DFT results

According to GGA-PBEsol, a (11$\bar{2}$0)-oriented surface of ordered Ga$_{0.4}$Al$_{0.6}$As in Cm (4.0 Å film) has a surface energy of 0.6 J/m^2.
According to GGA-PBEsol, a (10$\bar{1}$0)-oriented surface of AuZn in P6$_3$/mmc (10.2 Å film) has a surface energy of 0.7 J/m^2.
At the DFT-LDA level, a (100)-oriented surface of ordered GeS$_{0.75}$Se$_{1.25}$ in C2 (15.3 Å film) (remark: doubtful: it includes the strain energy of another functional's geometry) shows a surface energy of 0.4 J/m^2.
At the GGA-PBEsol level, the (11-20) surface of FeCo5 in P-6m2 (7.4 Å film) shows a surface energy of 2.8 J/m^2.
According to r2SCAN meta-GGA, a (11$\bar{2}$0)-oriented surface of ordered Ta$_{0.25}$Nb$_{0.75}$N in P$\bar{6}$m2 (5.9 Å film) (remark: doubtful: it includes the strain energy of another functional's geometry) has a surface energy of 2.7 J/m^2.
At the GGA-PBE level, a (110)-oriented surface of TaReS$_2$Te$_2$ in Imm2 (5.1 Å film) (remark: doubtful: it includes the strain energy of another functional's geometry) shows a surface energy of 0.5 J/m^2.
According to GGA-PBEsol, a (11$\bar{2}$0)-oriented surface of In$_2$GaTe$_2$Se in P3m1 (4.2 Å film) has a surface energy of 0.3 J/m^2.
At the EAM (force field) level, the (11-20) surface of NiFe in P-6m2 (8.6 Å film) shows a surface energy of 1.8 J/m^2.